Simulation summary

With r2SCAN+rVV10, we obtain for Y3RuSb6 (#59) a ρ of 7.00 g/cm³, an energy relative to competing phases of 142 meV per atom, an E_coh per atom of 4.44 eV/atom and a N(E_F) of 0.45 per eV per atom.

Calculations on Al2MoSe4 (#148) with r2SCAN+rVV10 yield a ρ of 4.31 g/cm³, an energy relative to competing phases of 79 meV per atom and an E_coh per atom of 4.27 eV/atom.